Calculated properties

a-InGaZnO₄ (cooling rate 3 K/ps), O atom (of a hydroxyl; neighbours Zn at 2.13 Å (which has 5 O), In at 2.21 Å (5 O), In at 2.49 Å (6 O); H at 0.970 Å; 0.97 Å from the defect) at interstitial H (charge +1; as a hydroxyl; nearest metals Zn at 2.4 Å, Zn at 2.5 Å, In at 2.6 Å, In at 2.8 Å and Ga at 3.3 Å) / LAK with a full core hole on r2SCAN geometries (remark: such values missed their lab check; a learned potential made the glass) / O K-edge onset energy relative to that of the same atom in the defect-free cell: 2.15 eV / E_centroid(with defect) − E_centroid(without defect) for the same atom's O K-edge absorption: 0.74 eV